DFT results

With PBE0, we obtain for zinc-blende SiGe (F-43m) (1 + 1 superlattice) a computed energy gap of 1.72 eV. Measurements on Si0.5Ge0.5 (alloy, amorphous) find an optical gap of 1.45 eV (film, hydrogenated a-Si,Ge:H, about 50 at.% Ge, glow discharge, Tauc plot).